Formula, Space group, System, Functional, Remark, Lowest antisite pair formation energy [eV]
Mg3Ir4Sn, Pmmm, -, r²SCAN, -, -0.76
Ni5Ge3, #15, -, r²SCAN, another defect is cheaper, 2.14
Al2Ca2Ge3, #12, elements: metals, r²SCAN, -, 0.97
A15 AuV3, -, -, r²SCAN, -, 0.50
SnRh2Tb, #139, -, r²SCAN, -, 1.53
GaHg2CuSe4, #121, -, r2SCAN+rVV10, -, 0.06
In5SnSb3Te, P1, -, r2SCAN+rVV10, -, 0.07
CoFeB, #46, elements: metals, r²SCAN, -, 0.07
L12 ScGa3, Pm-3m, -, r²SCAN, -, 2.73
cubic rhodium monosilicide, #198, -, r²SCAN, -, 3.67
TlBeHf, #63, -, r2SCAN+rVV10, -, 1.45
PrAsTe, Pnma, -, r²SCAN, -, 1.09
Rh3Mg2Si, #194, elements: metals, r²SCAN, -, 1.37
PtBa2Te, #225, elements: metals, r²SCAN, -, -0.32
Al3RhY10, #194, -, r²SCAN, -, 0.73
AlTb2Te, #63, -, r²SCAN, -, 1.29
Fe4Ni5Zn, Pmmm, -, r²SCAN, -, 0.23
Mg3Ba2Si4, #12, elements: metals, r²SCAN, -, 1.22
NiZrGe2, #129, -, r²SCAN, another defect is cheaper, 1.82
ZnCuKTe2, #62, -, r²SCAN, -, 0.11
CdBeSi2P4, #82, -, HSE, -, -0.14
honeycomb layered Co2Na3SbO6, -, -, r2SCAN+U, -, 1.26
Fe4MnHf, #216, -, r²SCAN, -, 0.01
Heusler MnCo2Si, -, -, r²SCAN, -, 1.25
AlFeMn, #194, elements: metals, r²SCAN, -, 0.20
InNaTe2, #140, -, r2SCAN+rVV10, -, 1.98
AlPt5Mn2, #123, elements: metals, r²SCAN, -, -0.20
YNiAl4Ge2, R-3m, -, r²SCAN, -, 1.86
Mg12Sr, #139, -, r²SCAN, -, 2.04
Al2GaN3, #36, elements: metals, r²SCAN, -, 0.04
In2TeSe4, #12, elements: metals, r2SCAN+rVV10, -, 1.59
PtSi2, #58, -, r²SCAN, -, 2.17